DFT results

distorted form of the adsorbate-free c-TaN(100) surface, Cl atom (bonded to W, and to Ta of the surface; Cl-W 2.51 Å, Cl-surface Ta 2.46 Å; one of 2 alike) of intact adsorbed WCl5, surface coverage 0.65 nm⁻² / r²SCAN on r²SCAN+rVV10 geometries (remark: the thin slab distorts; the surface is metastable, as it has a lower form) / ground-state Bader charge of Cl: -0.60 e / atoms-in-molecules (AIM) charge on Cl with the core vacancy present and its charge counted: -0.01 e / increase in the adsorbate's Bader electron population with the core hole (an overestimate of the charge transfer): 0.63